Task: estimate the Boltzmann transport with scattering in proportion to the density of states (r2SCAN's bands fitted to HSE06's, with spin-orbit coupling) result for GeAs3 in R-3m (temperature: 300, bands: hse06, doping: 20).
Answer: S (n-type, 10²⁰ cm⁻³, 300 K, τ ∝ 1/DOS) 11 μV K⁻¹ and S (p = 10²⁰ cm⁻³, T = 300 K, τ⁻¹ ∝ DOS) 44 μV K⁻¹

Q: What does Boltzmann transport with scattering in proportion to the density of states (r2SCAN's bands fitted to HSE06's, with spin-orbit coupling) give for Sr2LaGeN in Pnma (temperature: 300, bands: hse06, doping: 20)?
A: The S (n-type, 10²⁰ cm⁻³, 300 K, τ ∝ 1/DOS) is -116 μV K⁻¹ and the S (p = 10²⁰ cm⁻³, T = 300 K, τ⁻¹ ∝ DOS) is 16 μV K⁻¹.

Task: estimate the Boltzmann transport with scattering in proportion to the density of states (r2SCAN's bands fitted to HSE06's, with spin-orbit coupling) result for La2BiO2 in No. 63 (temperature: 300, bands: hse06, doping: 20).
Answer: S (n-type, 10²⁰ cm⁻³, 300 K, τ ∝ 1/DOS) 5 μV K⁻¹ and S (p = 10²⁰ cm⁻³, T = 300 K, τ⁻¹ ∝ DOS) 97 μV K⁻¹

Task: estimate the Boltzmann transport with scattering in proportion to the density of states (r2SCAN's bands fitted to HSE06's, with spin-orbit coupling) result for Ba3SiO in I4/mcm (temperature: 300, bands: hse06, doping: 20).
Answer: S (n-type, 10²⁰ cm⁻³, 300 K, τ ∝ 1/DOS) -33 μV K⁻¹ and S (p = 10²⁰ cm⁻³, T = 300 K, τ⁻¹ ∝ DOS) 68 μV K⁻¹